Calculated properties

[LAK on r²SCAN geometries] amorphous InGaZnO4, O atom (bonded to 2 In, 1 Ga and 1 Zn; 2.61 Å from the defect) at an O vacancy holding two H (charge 0; as two H on metals; the missing O was bonded to 2 Ga and 1 Zn; nearest metals Ga at 1.9 Å, Zn at 2.1 Å, Ga at 2.5 Å, Ga at 3.1 Å and Zn at 3.4 Å) (remark: such values missed their lab check; a learned potential made the glass): oxygen-17 quadrupolar coupling C_Q = 2.03 MHz
[r²SCAN with semicore states] amorphous In-Zn oxide (In:Zn = 1:1), O atom (bonded to 3 In and 1 Zn at 1.95 to 2.28 Å), defect-free, quenched sample 1 (remark: such values missed their lab check; a learned potential made the glass): oxygen-17 quadrupolar coupling C_Q = 2.07 MHz